r²SCAN+rVV10 run on C20H28MgNa2O26 (C2/m) finished: conduction-band effective mass along a = 2.2 m_0, m_e* along b = 38 m_0
r2SCAN meta-GGA run on In5S5Cl (P21/m) finished: m_e* along b = 0.35 m_0, electron effective mass at 26° from [10−1] = 0.62 m_0, electron effective mass at 3° from [101] = 1.1 m_0
r²SCAN+rVV10 run on C16H18NPS2 (P-1) finished: conduction-band effective mass normal to the (001) plane = 7.5 m_0, electron mass 12° off the a-axis = 12 m_0, effective mass of electrons (13° from the normal to the a–c plane) = 30 m_0
r²SCAN+rVV10 run on C11H16BrN (P2_1) finished: effective electron mass at 13° to the c direction = 6.1 m_0, m_e* along b = 6.2 m_0, electron eff. mass (13° off the (100) normal) = 10 m_0
r²SCAN+U run on KNaMoF6 (P-31c) finished: m_e* in the ab plane = 44 m_0, conduction-band effective mass along c = 37 m_0
r²SCAN+rVV10 run on C9H3FMn2O6 (C2/c) finished: conduction-band effective mass along c = 2.3 m_0, effective electron mass along a* = 9.4 m_0, m_e* along b = 9.4 m_0
r²SCAN+rVV10 run on KCuOsCl6 (C2) finished: electron eff. mass (4° off the (100) normal) = 7.4 m_0, effective electron mass at 4° to the c direction = 12 m_0, m_e* along b = 33 m_0
r2SCAN meta-GGA run on CaAgBiS3 (P2_1/m) finished: m_e* along b = 0.19 m_0, electron mass 2° off the a-axis = 0.54 m_0, electron effective mass m_e* at 2° from the (001) normal = 5.9 m_0
r²SCAN+rVV10 run on LaMnInSe3 (P2_1/m) finished: m_e* along b = 1.4 m_0, conduction-band effective mass along a = 2.2 m_0, conduction-band effective mass normal to the (001) plane = 5.1 m_0
r²SCAN+rVV10 run on Cs3Ce2DyS6 (C2/m) finished: m_e* along b = 0.61 m_0, electron eff. mass (7° off the (100) normal) = 0.62 m_0, effective electron mass at 7° to the c direction = 0.65 m_0
r²SCAN+rVV10 run on CsAgPSe3 (P2_1/c) finished: m_e* along b = 0.40 m_0, electron effective mass m_e* at 11° from the (001) normal = 0.51 m_0, electron mass 11° off the a-axis = 1.1 m_0
r2SCAN meta-GGA run on Ba2ThRuO6 (C2/m) finished: electron effective mass at 26° from [101] = 14 m_0, m_e* along b = 16 m_0, electron effective mass at 9° from [10−1] = 21 m_0
r²SCAN+rVV10 run on RbVS2 (C2/c) finished: m_e* along b = 4.4 m_0, electron mass 9° off the a-axis = 5.5 m_0, electron effective mass m_e* at 9° from the (001) normal = 27 m_0
r2SCAN meta-GGA run on ordered Cd0.2Zn0.8Se0.8S0.2 (Imm2) finished: conduction-band effective mass along a = 0.14 m_0, conduction-band effective mass along c = 0.14 m_0, m_e* along b = 0.14 m_0
r²SCAN+rVV10 run on K2LaPrS4 (P2/m) finished: electron effective mass m_e* at 12° from the (001) normal = 0.76 m_0, conduction-band effective mass normal to that direction = 0.62 m_0
r2SCAN meta-GGA run on Ag2InBS4 (I-4) finished: m_e* in the ab plane = 0.22 m_0, conduction-band effective mass along c = 0.21 m_0
r²SCAN+U run on manganese(II) hexafluoroarsenate (Mn(AsF6)2) (I-42d) finished: m_e* in the ab plane = 0.97 m_0, conduction-band effective mass along c = 0.87 m_0
r²SCAN+rVV10 run on CsSrBr2Cl (P4/mmm) finished: m_e* in the ab plane = 0.39 m_0, conduction-band effective mass along c = 0.40 m_0
r2SCAN meta-GGA run on SnP4O11 (Cmce) finished: conduction-band effective mass along a = 0.61 m_0, conduction-band effective mass along c = 0.81 m_0, m_e* along b = 1.4 m_0
r²SCAN+rVV10 run on ordered TlYTe1.5Se0.5 (P3m1) finished: m_e* in the ab plane = 0.43 m_0, conduction-band effective mass along c = 19 m_0
r2SCAN meta-GGA run on ScGaS3 (Pnma) finished: m_e* along b = 1.2 m_0, conduction-band effective mass along a = 1.4 m_0, conduction-band effective mass along c = 5.2 m_0
r²SCAN+U run on MgFeTi4O10 (Amm2) finished: m_e* along b = 1.3 m_0, conduction-band effective mass along a = 3.9 m_0
r²SCAN+rVV10 run on Rb2Y2PuS6 (C2/m) finished: conduction-band effective mass along a = 25 m_0
r²SCAN+rVV10 run on CdSnSBr2 (Cmcm) finished: conduction-band effective mass along a = 0.34 m_0, conduction-band effective mass along c = 0.80 m_0, m_e* along b = 3.4 m_0
r2SCAN meta-GGA run on K2Y4Cu4Se9 (C2/m) finished: m_e* along b = 0.29 m_0, conduction-band effective mass along a = 1.0 m_0
r²SCAN+rVV10 run on RbCuPaS3 (Cmcm) finished: conduction-band effective mass along a = 3.3 m_0, conduction-band effective mass along c = 8.4 m_0, m_e* along b = 12 m_0
r²SCAN+rVV10 run on KCaZnBr5 (C2/c) finished: m_e* along b = 0.40 m_0, electron effective mass at 3° from [101] = 0.41 m_0, electron effective mass at 8° from [10−1] = 0.46 m_0
r2SCAN meta-GGA run on CaSb3F15 (P212121) finished: m_e* along b = 1.6 m_0, conduction-band effective mass along a = 3.0 m_0, conduction-band effective mass along c = 7.8 m_0
r²SCAN+rVV10 run on γ-In2S3 (P-3m1) finished: m_e* in the ab plane = 0.28 m_0, conduction-band effective mass along c = 0.43 m_0
r²SCAN+U run on CrSb(SeO3)4 (P2_1/c) finished: electron effective mass at 16° from [10−1] = 0.86 m_0, m_e* along b = 0.97 m_0, electron effective mass at 16° from [101] = 2.9 m_0
r²SCAN+rVV10 run on ZnBeTe2 (R3m) finished: m_e* in the ab plane = 0.46 m_0, conduction-band effective mass along c = 0.23 m_0
r²SCAN+U run on MgIn6WO12 (P-1) finished: electron effective mass at 15° from [110] = 0.29 m_0, conduction-band effective mass normal to that direction = 0.27 m_0